Y3C2 (R-3m) by DFT-r2SCAN => density of states within about 0.2 eV of the Fermi energy 0.264 states/eV per atom
LaNiAl (P-62m) by DFT-PBEsol => volume per atom 19.3 Å^3/atom
In2AlBN4 (Amm2) by DFT-PBEsol => volume per atom 11.4 Å^3/atom
Ag4CuCl5 (R3m) by GFN1-xTB (tight binding) => conduction-band effective mass 0.81 m_0
Pb3CdSe4 (P4/mmm), uniaxial strain ε = -3% along [110] by DFT-r2SCAN => average strain perpendicular to the loading direction 0.378 %
Mo4IrRhCu2 (P4/mmm), -3% isotropic strain within the (001) plane by DFT-HSE06 => energy relative to the unstrained structure 38.58 meV/atom, average in-plane normal stress (+ tensile, − compressive) -16.27 GPa
Pd2B (I4/mcm), on the lattice of Co2B by DFT-PBEsol => calculated band-gap energy 0.00 eV
Ag2Sn3Pb (Pn-3m) by DFT-r2SCAN => formation enthalpy 0.14 eV/atom